We ran r2SCAN meta-GGA on YMgRh2 (P4/mmm) and found that its width of hyperbolic range is 0.00 eV and its mean interband ε2 from 800 to 2500 nm is 25. When Rb2SnAsH (P21/m) is calculated with r2SCAN meta-GGA, the r2SCAN gap without the coupling is 0.83 eV.